Simulation summary

rubidium chromium hydride (Rb2CrH5) (space group P4/mmm, No. 123) was studied in DFT (r2SCAN), where its formation energy equals -0.24 eV/atom.

CsAg2F5 (space group C2/c) was studied in r2SCAN+rVV10, where its magnetic moment equals 0.00 μB/atom.

Within DFT (r2SCAN), cubic double perovskite ReCrSr2O6 is found to have a formation energy of -2.61 eV/atom.

Bi2TlO4I (space group P4/mmm, No. 123) was studied in an optimally tuned hybrid (PBE-based, with a spin-orbit correction), where its calculated excess of the least direct gap over the band gap, by the optimally tuned hybrid equals 0.33 eV.

Li14Si3B3 (space group Pm, No. 6) was studied in DFT (PBE), where its density equals 1.23 g/cm³, its energy above competing phases equals 66 meV/atom, its cohesive energy equals 2.90 eV/atom and its states at Fermi level equals 0.21 per eV per atom.

Within DFT (r2SCAN), Gd7Rh3 intermetallic (space group P63mc, No. 186) is found to have a magnetic moment of 5.36 μB/atom.

Within PBEsol, Reuss's bound at 300 K, MoMnP (space group P-62m) is found to have a Reuss bulk modulus at 300 K by PBEsol of 279.4 GPa.

silver manganese titanium iodide (AgMnTiI6) (space group P312, No. 149) was studied in r2SCAN+U+rVV10 (remark: the magnetic order is undecided), where its largest atomic moment equals 4.62 μB, its magnetisation equals 0.23 T and its lead of parallel spins over the best other order equals 0.0 meV per magnetic atom.